Computed values

crystal, space group, theory, volume per atom [A^3/atom]
Th3Ru, Pnma, r²SCAN, 28